{"formula": "ZnPd3Y2Si4", "sg": "No. 115", "xc": "OFR2", "energy of formation [eV/atom]": -0.81}